DFT results

At the r²SCAN level, AlAs in F-43m (in compression along [110], other stresses relaxed) (remark: not checked against measurements; approximate; only a few wavevectors were tested) shows a true stress at the onset of the first instability (elastic) of 20.9 GPa and a nominal compressive strain at the onset of instability of 13.0 %.
According to rev-vdW-DF2, molybdenum replacing one tantalum atom 0.6 Å below the nitrogen-terminated (10-11) face of ε-phase TaN has a perpendicular height of molybdenum measured from the outermost atoms of the clean surface of -0.63 angstrom, a Mo displacement from the ideal lattice site of 0.08 angstrom, a shortest d(Mo–N) of 1.96 angstrom, a shortest d(Mo–Ta) of 2.80 angstrom, a Mo Bader charge of 1.06 e and a greatest distance moved by a host atom of 0.06 angstrom.